WC run on GaRhFeRu(110) surface (F-43m, No. 216), 4.2 Å thick finished: theoretical band gap Eg = 0.00 eV
r²SCAN run on Bi2NiO6 (Pnnm, No. 58), neutral O vacancy (site 1 of 2), periodic cell with 36 atoms finished: largest displacement of a host atom = 0.373 Å
rev-vdW-DF2 run on Pt2Sn2TiSe10 (C2/m, No. 12), two-dimensional (2D) nanosheet, 1 monolayer finished: ionization potential = 5.64 eV
GGA-PBEsol run on ZnRh3 (P6_3/mmc, No. 194), neutral C at an interstitial site, Rh-rich environment, 24 atoms per supercell finished: E_f = 0.14 eV
rev-vdW-DF2 run on CuNiCo(100) surface (P4/nmm, No. 129), 6.2 Å thick finished: WF = 4.75 eV
r²SCAN run on CaBa3F8 (I4/mmm, No. 139) finished: unit cell dimension a = 6.015 Å, c = 11.97 Å
PBEsol+DMFT run on GaFeMn (I4mm, No. 107) finished: largest lasting magnetic moment of any d shell in the paramagnetic regime = 0.720 μ_B, largest unscreened (instantaneous) d-shell local moment = 2.170 μ_B
GGA-PBEsol run on Pt3Fe2 (Fdd2, No. 43) finished: E_f = -0.10 eV/atom
GGA-PBEsol run on Pb6Se5 (C2/m, No. 12), Pb-site Ga (site 2 of 2), 1/18 substitution finished: N(E) within ~0.4 eV of EF = 0.239 states/eV per atom
LDA run on Mg2Pt (I4/mcm), (101) surface, 10.5 Å film (remark: doubtful) finished: N(E) within ~0.2 eV of EF = 0.414 states/eV per atom
GGA-PBEsol run on Cs3F2Cl(11-20) surface (P-3m1, No. 164), 11.0 Å thick finished: conduction band minimum below the vacuum level = 1.02 eV
GGA-PBEsol run on VCa2O3 (Immm, No. 71), neutral vanadium antisite on the Ca site, relative to the pure elements, supercell of 36 atoms finished: E_f = 3.00 eV